Computed values

orthorhombic RuV2B2 [Cmmm, No. 65], (151) slab by r²SCAN → work function φ 4.04 eV
orthorhombic Ti2PbCaO6 [Pmn21, No. 31] by r²SCAN → cell volume per atom 11.8 Å3/atom
tetragonal ZrHfSb [I4/mmm, No. 139] by r²SCAN → bulk modulus B0 119 GPa
tetragonal Ag4KF5 [I4/m, No. 87] by r2SCAN+rVV10 → E_form -1.49 eV atom⁻¹
trigonal Pt12Ca2Si7 [P-3, No. 147] by r²SCAN → critical shear strain γc at peak stress 35 %, theoretical shear strength of the (001) planes in the a direction 7.08 GPa
monoclinic Ga2Ag2Te3Se [C2, No. 5] by r2SCAN+rVV10 → cell volume per atom 28.6 Å3/atom
monoclinic WHfO4 [C2/m, No. 12] by HSE06 → calculated VBM–CBM gap 0.93 eV
orthorhombic As4S3 [Pnma, No. 62], (112) slab by r2SCAN+rVV10 → E_surf 0.17 J m⁻²
monoclinic In2HgTe2 [P21/m, No. 11], (012) slab by r²SCAN → work function φ 4.50 eV
Hf5Ge3 [P63/mcm], (10-10) surface by PBEsol → work function φ 4.44 eV
HgCd2O3 [R-3m] by r²SCAN → magnetization M 0.00 μB per atom
LiLa2RuO6 [P21/c] by r2SCAN+rVV10 → bulk modulus B0 111 GPa